First-principles data

With RPBE//rev-vdW-DF2, we obtain for the reaction C2H5* → C2H4* + H* on Ru(0001) (remark: not checked against measurements) a reaction energy (each species adsorbed separately) of -0.21 eV.